DFT results

When an O atom (bonded to 2 In and 1 Ga; 2.47 Å from the defect) at interstitial H (charge -1; as a hydroxyl; nearest metals Zn at 2.5 Å, Zn at 2.5 Å, In at 2.6 Å, Ga at 2.7 Å and Ga at 2.9 Å) in a-InGaZnO₄ (low density, 5.53 g/cc) is calculated with DFT-r2SCAN (remark: such values missed their lab check; a learned potential made the glass; metals trap two of the electrons, and in HSE06 such forms are almost never as stable as charge +1), the C_Q (e²qQ/h) of ¹⁷O is 5.12 MHz and the electric-field-gradient (EFG) asymmetry η is 0.48.